## SrMg2VF8 (space group #65)
r2SCAN+U results
electron effective mass me* along the c direction: 0.55 m_0
conduction-band effective mass along b: 0.55 m_0
electron m* (∥ a): 0.56 m_0